{"compound": "CuAs2O4", "space_group": "P42/mbc", "method": "r2SCANh", "cell length a [Å]": 8.657, "cell parameter along the c axis [Å]": 5.531, "expt.": "a = 8.57 Å (trippkeite, X-ray powder diffraction)"}
{"compound": "cubic Cr", "space_group": "Im-3m", "method": "vdW-DF-cx", "elastic constant C33 [GPa]": 491, "elastic constant C44 [GPa]": 102, "elastic constant C66 [GPa]": 102, "expt.": "C44 = 99 GPa (bcc, 298 K)"}